According to WC, NaLiS2 [P3m1] (+0.75% biaxial strain in the (0001) plane) has a m_e* of 0.53 m0.
At the DFT (PBEsol) level, ordered CdS0.5Se0.5 [No. 160] shows a lattice parameter a of 4.212 Å, a c of 20.67 Å, a density ρ of 5.267 g/cm^3 and a mean NN distance of 2.553 Å.
According to DFT (PBEsol), orthorhombic NbKO3 (remark: doubtful) has a mean NN distance of 2.077 Å and a d_min(Nb–any atom) of 1.887 Å.
According to DFT (PBEsol), In5N4As [No. 44] has a calculated E_g of 0.00 eV.
At the DFT (PBE) level, K2SeBr3I3 [No. 160] shows a mean atomic volume of 39.5 Å^3/atom.
According to PBE+U, FeNiKF6 [No. 15] has a maximum atom-resolved spin moment of 4.420 Bohr magnetons.
According to PET-OMAD-S (machine-learned potential), MgGeN2 [R3m] (at 10 GPa) has a lowest optical phonon frequency at Γ (imaginary shown as negative) of 133.6 cm⁻¹.
At the MACE-MPA-0+D3(BJ) (machine-learned potential) level, AlB5N6 [No. 155] (+1.6% [11-20] uniaxial strain) shows an energy difference ΔE with respect to the unstrained lattice of 3.965 meV/atom and a tension-positive uniaxial stress of 8.497 GPa.
At the RPBE level, AlGaAu [No. 166] shows a D(E) averaged from about 0.2 eV below to about 0.2 eV above E_F of 0.282 states/eV per atom.
According to vdW-DF-C09, Ca2GaTaN4 [P4mm] has a calculated E_g of 0.65 eV.
At the GW (G₀W₀@PBE) level, zinc-blende Si0.5Ge0.5 shows a calculated minimum direct energy gap of 2.193 eV.
At the vdW-DF-C09 level, a sheet of GeSc2Se4 (remark: doubtful) shows an IP of 5.11 eV.